r2SCAN+U and HSE06 run on trirutile cobalt tantalate finished: low-frequency dielectric constant = 30.6 [experimental value: static permittivity 29 (ceramic, at microwave frequency)]